CdBaKPTe (Cmc2₁) was studied in hybrid DFT (HSE06), where its computed E_gap equals 1.6 eV. Within DFT (r2SCAN), AlNi₆Nb (P6₃/mmc) is found to have a shear modulus of 103 GPa. The (001) surface of Pd4AgHg3 (P4/mmm) was studied in DFT (r2SCAN), where its surface energy γ equals 1.2 J m-2. Y₇RbTe₂₀ (C222₁) was studied in r²SCAN+rVV10, where its average surface energy of the equilibrium crystal shape equals 0.33 J m-2 and its surface area fraction of the dominant form on the equilibrium crystal shape equals 56 %.